DFT results

We ran r2SCAN, from the Fermi surface on cubic intermetallic Mo$_3$Ni [Pm$\bar{3}$n, no. 223] and found that its average Drude plasma frequency is 4.92 eV.
When monoclinic Ba$_5$GeBr$_5$ [C2/m, no. 12] is calculated with r2SCAN, from the Fermi surface, the average Drude plasma frequency is 1.93 eV.
We ran r2SCAN, from the Fermi surface on orthorhombic rhodium tin antimonide Rh$_4$SnSb [Pmn2$_1$, no. 31] and found that its average Drude plasma frequency is 2.63 eV.
When rhombohedral intermetallic Y$_3$Pd$_2$ [R$\bar{3}$, no. 148] is calculated with r2SCAN+rVV10, from the Fermi surface, the average Drude plasma frequency is 1.90 eV.